Calculated properties

- tetragonal La8Ge5Bi (space group No. 82), substitutional tin impurity at the germanium site (site 1 of 2), 1 in 10: DFT-HSE06 DOS near E_F (about ±0.4 eV) 0.516 states/eV per atom
- tetragonal Hf2Au3 (110) surface (space group No. 139), 9.8 Å film: GAM DOS near E_F (about ±0.2 eV) 0.796 states/eV per atom